In the lab, GaP (zincblende, F-43m) shows an electron affinity of 3.65 eV (300 K). According to HSE06@PBE, the (11-20) surface of wurtzite GaP in P63mc (7.7 Å film) has an electron affinity χ of 3.51 eV.

At the r2SCAN meta-GGA level, a film with its surfaces parallel to the (10-10) planes of TiCoGe (around 10 Å in thickness, indices relative to the ordered structure's axes, outermost Co exchanged for Pd) shows a work function φ of 4.77 eV.

At the r2SCAN meta-GGA level, a calcium-for-strontium substitution (Ca_Sr) (next to 5 Ga and 2 Ge) in Sr4Ga3Ge in Pmm2 (1 out of 16) shows a DOS within ~0.4 eV of EF of 0.593 states/eV per atom.

At the DFT-LDA level, the (100) Ba3IrO7 surface in P4/mbm (11.6 Å thick) (remark: doubtful) shows a work function φ of 4.30 eV.